Simulation summary

a hydrogen-like model (on r2SCAN+rVV10's band mass) gives Li(i) in MgHg2S3 [Imm2] (remark: a hydrogen-like estimate) a defect's donor level, below the conduction-band bottom of 0.01 eV and a defect's deepest level, from the nearer band edge of 0.01 eV.

r2SCAN, against HSE06's band edges predicts that interstitial Fe in corundum-type Mg4Ta2O9 [P-3c1] has a defect's donor level, below the conduction-band bottom of 0.85 eV and a defect's deepest level, from the nearer band edge of 2.30 eV.

r2SCAN, against HSE06's band edges predicts that Pd(i) in K2NiF4-type Ba2ZrO4 has a defect's donor level, below the conduction-band bottom of 2.42 eV and a defect's deepest level, from the nearer band edge of 2.18 eV.

r2SCAN, against HSE06's band edges predicts that Cu(Mg) in MgV2O6 [C2/m] has a defect's donor level, below the conduction-band bottom of 3.08 eV, a defect's acceptor level, above the valence-band top of 2.86 eV, a defect's deepest level, from the nearer band edge of 1.36 eV, a peak of the defect's emission of 2.34 eV and a defect's classical barrier to capture of 2.63 eV.